When CuMoTeO₆ (space group P2₁2₁2) is calculated with r2SCAN+U+rVV10, the occupation n_5p per Te atom is 1.8, the normalized first moment of the occupied Te 5p projected density of states about the VBM is -4.41 eV, the occupation n_2p per O atom is 4.9 and the normalized first moment of the occupied O 2p projected density of states about the VBM is -3.01 eV.